ordered Rb0.8K0.2I (#139) | GGA-PBEsol | energy of formation: -1.64 eV per atom
Ca3Cu6As3SbP2 (P31m) | GGA-PBEsol | energy of formation: -0.43 eV per atom
ordered PtGe0.5Si0.5 (#26) | r²SCAN+SOC | energy of formation: -0.54 eV per atom
VNbO4 (#12) | r²SCAN | energy of formation: -2.87 eV per atom